DFT results

At the harmonic transition-state theory on optB88-vdW//rev-vdW-DF2 level, transfer of CO from adsorbed Mo(CO) to the Mo(110) surface, leaving a Mo adatom (remark: the same calculation in rev-vdW-DF2 missed its lab check on barriers) shows a log10(k1/s⁻¹), forward step, T = 200 °C of 11.9, a log10(k1/s⁻¹), forward step, T = 300 °C of 12.1, a log10(k1/s⁻¹), forward step, T = 400 °C of 12.3 and a log10(k_rev/s⁻¹) at 300 °C, per site at unit coverages of 12.7.

At the harmonic transition-state theory on rev-vdW-DF2 level, the reaction Ti(CH3CH(CH3)O)4(NH2)* → Ti(CH3CH(CH3)O)3(NH2)* + CH3CH(CH3)O* on N/Ti-terminated TiN(100) (remark: this method missed its lab check on barriers) shows a log10(k1/s⁻¹), forward step, T = 200 °C of -0.1, a log10(k1/s⁻¹), forward step, T = 300 °C of 2.3, a log10(k1/s⁻¹), forward step, T = 400 °C of 4.0 and a log10(k_rev/s⁻¹) at 300 °C, per site at unit coverages of 1.8.